PBEsol run on ZrNi3Ge2(10-10) surface (space group P63/mmc, no. 194), 6.8 Å thick layer finished: surface energy = 2.04 J/m2
N12 run on Ca5Zn4Ga (space group P4/mmm), (101) surface, 10.6 Å film (remark: doubtful: it includes the strain energy of another functional's geometry) finished: surface energy = 0.91 J/m2
LDA run on Ti6Ni2N(100) surface (space group C2/m, no. 12), 5.0 Å thick layer (remark: doubtful: it includes the strain energy of another functional's geometry) finished: surface energy = 2.73 J/m2
optB86b-vdW run on L10 TaIr(110) surface, 10.1 Å thick layer (remark: doubtful: it includes the strain energy of another functional's geometry) finished: surface energy = 3.31 J/m2
PBEsol run on CoCu3(11-20) surface (space group P-6m2, no. 187), 5.0 Å thick layer finished: surface energy = 2.12 J/m2
HSE06 run on MgIr2O6(001) surface (space group P42/mnm, no. 136), 9.3 Å thick layer (remark: doubtful: it includes the strain energy of another functional's geometry) finished: surface energy = 2.07 J/m2
SevenNet-0+D3(BJ) (machine-learned potential) run on HgZnS2(010) surface (space group Pna21, no. 33), 15.9 Å thick layer finished: surface energy = 0.47 J/m2
HSE06 run on Mo2AsS2 (space group P21/m), (010) surface, 6.3 Å film (remark: doubtful: it includes the strain energy of another functional's geometry) finished: surface energy = 1.30 J/m2
WC run on Zr2CoSi2 (space group C2/m), (010) surface, 7.7 Å film (remark: doubtful: it includes the strain energy of another functional's geometry) finished: surface energy = 2.69 J/m2
PBEsol run on Cr8Ru(110) surface (space group I4/mmm, no. 139), 12.1 Å thick layer finished: surface energy = 3.73 J/m2
PBEsol run on rutile-type WO2(101) surface, 7.1 Å thick layer finished: surface energy = 1.72 J/m2
PBEsol run on MgZn2O3(11-20) surface (space group P-3m1, no. 164), 6.0 Å thick layer finished: surface energy = 1.74 J/m2
r2SCAN run on Mg2AgInS4(010) surface (space group Cm, no. 8), 10.1 Å thick layer finished: surface energy = 0.53 J/m2
optB88-vdW run on anticotunnite Li2O(010) surface, 6.2 Å thick layer finished: surface energy = 0.98 J/m2
r2SCAN+rVV10 run on Nb2IrCo3(10-10) surface (space group P63/mmc, no. 194), 4.1 Å thick layer finished: surface energy = 3.04 J/m2
PBEsol+D3(BJ) run on Na2LiPSe4 (space group I-4), (100) surface, 10.7 Å film (remark: doubtful: it includes the strain energy of another functional's geometry) finished: surface energy = 0.42 J/m2
r2SCAN run on Hf2IrPd(001) surface (space group C2/m, no. 12), 13.3 Å thick layer finished: surface energy = 2.01 J/m2
PBEsol run on CaMgGa2Al(100) surface (space group I-4m2, no. 119), 6.4 Å thick layer finished: surface energy = 1.09 J/m2
r2SCAN+rVV10 run on NbRh(110) surface (space group Pmma, no. 51), 7.8 Å thick layer (remark: doubtful: it includes the strain energy of another functional's geometry) finished: surface energy = 2.95 J/m2
r2SCAN run on V2S3(11-20) surface (space group R-3c, no. 167), 11.2 Å thick layer (remark: doubtful: the cells may be in different spin or electronic states, so their differences needn't come from the stated change) finished: surface energy = 0.05 J/m2
EAM (force field) run on WPd2(100) surface (space group Immm, no. 71), 5.5 Å thick layer finished: surface energy = 2.06 J/m2
optB88-vdW run on Mo2C(010) surface (space group Pnnm, no. 58), 13.0 Å thick layer (remark: doubtful: it includes the strain energy of another functional's geometry) finished: surface energy = 3.18 J/m2
rMS-RPBEl run on Cs2SnBrI3(100) surface (space group Immm, no. 71), 5.8 Å thick layer (remark: doubtful: it includes the strain energy of another functional's geometry) finished: surface energy = 0.03 J/m2
r2SCAN run on Mg2ZnN2(100) surface (space group I4/mmm, no. 139), 6.3 Å thick layer finished: surface energy = 1.67 J/m2
r2SCAN run on Fe3Pt4Ni2 (space group C2/m), (100) surface, 7.8 Å film finished: surface energy = 2.14 J/m2
LDA run on Sc8FeCu2(110) surface (space group C2/m, no. 12), 8.9 Å thick layer (remark: doubtful: it includes the strain energy of another functional's geometry) finished: surface energy = 1.54 J/m2
PBEsol run on Li2BaSiTe4(100) surface (space group I-42m, no. 121), 15.0 Å thick layer finished: surface energy = 0.33 J/m2
r2SCAN run on CsBH4(001) surface (space group F-43m, no. 216), 14.4 Å thick layer finished: surface energy = 0.10 J/m2
PBEsol run on alpha-Hf(0001) surface, 7.5 Å thick layer finished: surface energy = 1.96 J/m2
r2SCAN+SOC run on Cs2PbF2Cl2(100) surface (space group I4/mmm, no. 139), 9.7 Å thick layer (remark: doubtful: it includes the strain energy of another functional's geometry) finished: surface energy = 0.19 J/m2
PBEsol run on CsPbBiCl6(11-20) surface (space group P312, no. 149), 11.0 Å thick layer finished: surface energy = 0.16 J/m2
HSE06 run on In2Ga3PSb4(11-20) surface (space group R3m, no. 160), 8.7 Å thick layer (remark: doubtful: it includes the strain energy of another functional's geometry) finished: surface energy = 0.36 J/m2